Calculated properties

NaSbBr4 [C2] / r2SCAN+rVV10 / average electron effective mass 0.83 m₀